DFT results

At the RPBE on r²SCAN geometries level, tungsten impurity atoms dissolved in ZrN (space group Fm-3m) (chemical potentials bounded by the elemental phases or spontaneous vacancy formation, competing compounds not considered) (remark: the same calculation in r2SCAN missed its lab check) shows an equilibrium activation energy of diffusion by Zr vacancies, from its most stable site (Zr-rich) of 5.41 eV and an equilibrium activation energy of diffusion by Zr vacancies, from its most stable site (N-rich) of 3.44 eV.